{"compound": "SrAuZn3", "space_group": "I4mm", "system": "(100) surface, 4.3 Å film", "method": "vdW-DF3-opt1", "workfunction [eV]": 3.37}
{"compound": "SrSeO3", "space_group": "P21/m", "system": "(001) surface, 6.2 Å film", "method": "WC", "remark": "doubtful: it includes the strain energy of another functional's geometry", "E_surf [J/m^2]": 0.33}
{"compound": "NiPd2Sc", "space_group": "P4/mmm", "method": "HSE12s", "DOS within ~0.4 eV of EF [states/eV per atom]": 0.362, "spin polarization near the Fermi level [%]": -69.75, "maximum spin magnetic moment on a single atom [μB]": 1.070}
{"compound": "O1-NiO2", "space_group": "P-3m1", "system": "Te substituting for Ni, 1 in 9", "method": "r2SCAN+D3(BJ)", "remark": "doubtful", "cell length c [Å]": 4.397, "volume change per atom [%]": 4.083}